{"formula": "amorphous In-Zn-O with In:Zn = 5:1", "case": "In atom (bonded to 5 O at 2.05 to 2.42 Å), quenched sample no. 7, free of defects", "xc": "HSE06 on r2SCAN geometries", "remark": "such values missed their lab check, which had only other elements; a learned potential made the glass", "C_Q(¹¹⁵In) [MHz]": -244}
{"formula": "clean hexagonal La2O3(0001)", "case": "F atom (bonded to 3 La of the surface; F-surface La 2.38 to 2.55 Å) of reacted NF3 (split into NO (with O from the slab, on La and O) and 3 × F (on La)), surface coverage 0.83 nm⁻²", "xc": "PBEsol ΔSCF on r2SCAN+rVV10 geometries", "remark": "its lab check passed, but had no case like this; other products may be lower; a little less sure, as it converged slowly", "F 1s core ionization energy (relative to the vacuum level of the surface with no adsorbate, calibrated using one experimental peak) [eV]": 689.13}
{"formula": "the reaction Ta(HN(CH3)2)(NH)* → Ta(NH)* + HN(CH3)2* on N-terminated ε-TaN(10-11)", "xc": "harmonic transition-state theory on optB88-vdW//rev-vdW-DF2", "remark": "the same calculation in rev-vdW-DF2 missed its lab check on barriers", "log₁₀ of the forward rate constant kf (s⁻¹) at 200 °C": 5.1, "log₁₀ of the forward rate constant kf (s⁻¹) at 300 °C": 6.5, "log₁₀ of the forward rate constant kf (s⁻¹) at 400 °C": 7.5, "log10 of the backward rate constant in site⁻¹ s⁻¹ at 300 °C and unit coverages": 4.4}
{"formula": "fluorinated anatase TiO2(101) carrying 5.2 on-top (terminal) and 5.2 bridging F per square nanometre", "case": "etch step *TiF + HF(g) → *TiF-F + H (on 1 O), where F is shared with Ti (HF splitting its H-F bond), at a site with one Ti that starts bonded to O at 1.86, O at 1.93, O at 1.93, O at 1.96, O at 2.00 and F at 1.98 Å, 1.16 nm² cell", "xc": "r2SCAN+rVV10", "remark": "charges from the smooth valence density", "QTAIM charge of the reacting Ti atom in the transition state [e]": 2.36, "QTAIM charge of the reacting O atom in the transition state [e]": -1.24, "QTAIM charge of the reacting F atom in the transition state [e]": -0.69, "QTAIM charge of the reacting H atom in the transition state [e]": 0.67}
{"formula": "additional He atom in a-Ta36Si14N50", "case": "in one cell, at the highest saddle of the easiest endless path, with nearby atoms Ta 1.88, N 1.96, N 1.97, N 1.99, N 2.16, Ta 2.29, Ta 2.41 Å away", "xc": "r²SCAN", "remark": "a learned potential made the glass; no mode is imaginary here, as the unstable one also moves the host", "frequency of the lowest of three localized He vibrations with the host held fixed [cm-1]": 109, "second-highest of the three vibrational frequencies of He in the frozen host [cm-1]": 887, "highest of the three He vibrational frequencies with host atoms fixed [cm-1]": 968}
{"formula": "hydroxylated bixbyite Y2O3(111) substrate with 3.1 × 10¹⁴ bridging OH groups/cm²", "case": "O atom (in C2H3O2; bonded to C, and to 2 Y of the surface) of reacted acetic acid (split into C2H3O2 (on Y) and H (on O)), surface coverage 0.52 nm⁻²", "xc": "PBEsol ΔSCF on r2SCAN+rVV10 geometries", "remark": "its lab check passed, but had no case like this; other products may be lower", "O 1s core ionization energy (relative to the vacuum level of the surface with no adsorbate, calibrated using one experimental peak) [eV]": 535.92, "ΔBE(O 1s) vs. the substrate peak [eV]": 2.77}
{"formula": "reaction of adsorbed H2O with adsorbed oxygen to form 2 adsorbed OH on Ir(211) carrying 9.1 preadsorbed O atoms per nm²", "case": "1.09 nm² surface supercell", "xc": "harmonic transition-state theory on r2SCAN+rVV10//rev-vdW-DF2", "remark": "the same calculation in rev-vdW-DF2 missed its lab check on clean surfaces' barriers; the layer rearranges into a higher form than its reference, and a lower one may exist; the layer has a lower arrangement that the search missed; the search may have missed a lower arrangement of the layer", "log₁₀(k1/s⁻¹), forward step, per site with θ = 1 for each adsorbed reactant, T = 200 °C": 11.2, "log₁₀(k1/s⁻¹), forward step, per site with θ = 1 for each adsorbed reactant, T = 300 °C": 11.5, "log₁₀(k1/s⁻¹), forward step, per site with θ = 1 for each adsorbed reactant, T = 400 °C": 11.7, "log10 of the backward rate constant in site⁻¹ s⁻¹ at 300 °C and unit coverages": 12.0}
{"formula": "the reaction PF2O* → PF2* + O* on Rh(100)", "xc": "RPBE//rev-vdW-DF2", "Ea from the adsorbed reactant [eV]": 1.31}
{"formula": "amorphous In-Ga-Zn oxide (In:Ga:Zn = 2:1:3)", "case": "O atom (of a hydroxyl; neighbours Ga at 1.87 Å (which has 4 O), In at 2.17 Å (5 O); H at 0.996 Å; 1.0 Å from the defect) at an O vacancy holding two H (charge +2; as one H on metal and a hydroxyl; the missing O was bonded to 1 Ga and 3 Zn; nearest metals Zn at 1.9 Å, Zn at 2.0 Å, Zn at 2.3 Å, Ga at 3.1 Å and Zn at 3.4 Å)", "xc": "r²SCAN", "remark": "not checked against measurements; a learned potential made the glass; without the cell's charged background, about 0.2 eV higher per unit of positive charge; with the core hole its sign may differ", "O 1s BE shift (initial state only) vs. mean O BE of the defect-free film [eV]": 0.97, "O 1s binding energy shift without final-state effects, relative to the same atom in the absence of the defect [eV]": 1.02}
{"formula": "α-cristobalite SiO2(101) with 4.9 single silanols per nm²", "case": "Cu atom (in C5H7CuO2; bonded to 2 O, and to O of the surface) of the adsorbed product of the step O-H* + Cu(acac)2 → O-Cu(acac)* + Hacac, coverage 0.61 per nm²", "xc": "PBEsol ΔSCF on r2SCAN+rVV10 geometries", "remark": "its lab check passed, but had no case like this; its calibration, in a metal, may not carry over; the product may have lower forms; less sure, as electrons probably drifted into a level that the hole pulls down; about the mean of a spin-split line; less sure for a transition metal in a compound", "Cu 2p3/2 core ionization energy (relative to the vacuum level of the surface with no adsorbate, calibrated using one experimental peak) [eV]": 939.10}
{"formula": "Al diffusion along the Σ13 (431)[-111] symmetric tilt grain boundary in fcc Cu", "xc": "GGA-PBEsol", "remark": "the same calculation in r2SCAN missed its lab check", "E_segr vs the solute in its ground-state site in bulk Cu (<0 = bound) [eV]": -0.24}
{"formula": "Si(100)-(2×1), with one OH and one H on each dimer, and every OH on the same side of the row", "case": "reaction O-H* + Ta(NMe2)5 → O-Ta(NMe2)4* + HNMe2 (first ligand exchange), 1.18 nm² cell", "xc": "r2SCAN+rVV10", "remark": "so low a frequency is only rough", "TS imaginary frequency (lower bound) [cm-1]": 197}
{"formula": "LiNbO3-type lithium tantalate", "case": "substitutional cobalt on the tantalum site (CoTa), chemical potentials referenced to the elemental phases", "xc": "HSE", "remark": "a hybrid suits this metal reservoir poorly; not checked against measurements", "E_form (EF at midgap) [eV]": 7.72, "stable charge state q at midgap EF [e]": -2, "defect formation energy ΔHD,q (q = +4, EF = EV) [eV]": 5.13, "defect formation energy ΔHD,q (q = +3, EF = EV) [eV]": 6.13, "defect formation energy ΔHD,q (q = -1, EF = EV) [eV]": 11.72, "defect formation energy ΔHD,q (q = -3, EF = EV) [eV]": 15.98}
{"formula": "subsurface interstitial O under the Al/Rh-terminated RhAl(110) surface", "case": "1.3 O atoms/nm², most stable site 2.15 to 4.3 Å deep", "xc": "rev-vdW-DF2", "maximum displacement of the host atoms [Å]": 0.54, "elastic strain energy stored in the host lattice [eV]": 1.78}
{"formula": "4H-SiC", "sg": "P63mc", "case": "Be on Si's site next to Cl on C's site, on the hexagonal site of C and the quasi-cubic site of Si, net spin 0 μB at charge +1 and 1 μB at charge 0, in a metastable form at charge +1", "xc": "HSE", "remark": "depends on the cell's size; from an extrapolated curve; such barriers missed their lab check, and real ones can be far lower", "electron capture barrier Eb (classical, CCD, initial charge state q = +1) [eV]": 0.03, "ΔEb for hole capture, q = 0 (classical, from potential energy curves along the configuration coordinate) [eV]": 1.82}
{"formula": "Si2N2O (amorphous)", "case": "reaction Si-N + CH3OH → Si-OCH3 + H-N of one molecule with one Si-N bond, after reaction, 1.75 Å bond chosen as representative, attacked site SiO_1N_3, leaving N bound to 3 Si at 87° and 134° to the reacting bond", "xc": "r2SCAN+rVV10", "remark": "a learned potential made the glass; other bonds change too; the attacked bond doesn't fully break", "separation between the Si under attack and the departing N [Å]": 1.99, "internuclear distance r between the attacked silicon and the oxygen of the attacking molecule [Å]": 1.71, "distance between the O of the molecule and the transferred H [Å]": 2.50, "separation between the departing nitrogen and the hydrogen being transferred [Å]": 1.04}